First-principles data

TaF2 on Al-terminated Al3Ta(110); RPBE//rev-vdW-DF2 (remark: the same calculation in rev-vdW-DF2 missed its lab check); E_form (ref. Ta(s), HF(g), H2(g)): -1.86 eV